Calculated properties

PdYSi2 (Cmcm) | r²SCAN | interband ε2 (0.5 eV): 46 | interband ε2 (0.75 eV): 31 | interband ε2 (1 eV): 27 | interband ε2 (1.25 eV): 21 | interband ε2 (1.5 eV): 18 | interband ε2 (2 eV): 16
AlPd8Sb2 (Immm) | r²SCAN | formation energy: -0.51 eV/atom
BiAgPd14 (P4/mmm) | r²SCAN | mean interband ε2 from 800 to 2500 nm: 60
Sn3(P2O7)2 (P-1) | r2SCAN+rVV10 | hole mass (at 14° from c): 1.7 m_e | hole mass (at 10° from [110]): 3.8 m_e | hole mass (at 21° from [1−10]): 9.5 m_e